First-principles data

| Crystal | System | Method | Remark | Result |
|---|---|---|---|---|
| bond-breaking step CH3CH2OH* → CH2CH2OH* + hydrogen adatom on iridium (111) with a preadsorbed CH2CHCH2 density of 2.9 nm⁻² | cell cross-section 1.03 nm^2 | optB88-vdW//rev-vdW-DF2 | the same calculation in rev-vdW-DF2 missed its lab check on clean surfaces' barriers | E_a from the adsorbed reactant 1.05 eV; reverse activation energy relative to the separately adsorbed products 0.97 eV |
| bond-breaking step CH3CH2OH* → CH3CHOH* + hydrogen adatom on molybdenum (110) with a preadsorbed N(CH3)2 density of 4.5 nm⁻² | cell cross-section 1.12 nm^2 | RPBE//rev-vdW-DF2 | the layer rearranges into a higher form than its reference, and a lower one may exist; the reactant is unbound in this method, so this means little | E_a from the adsorbed reactant 1.26 eV |
| the reaction Ru(C6H6)(tmm)* → Ru(tmm)* + C6H6* on Ru(0001) precovered with 10.1 H per nm² | 1.59 nm² cell, tmm: trimethylenemethane | RPBE//rev-vdW-DF2 | the search may have missed a lower arrangement of the layer; DFT didn't follow the whole path; the reactant is unbound in this method, so this means little | E_a from the adsorbed reactant 0.86 eV |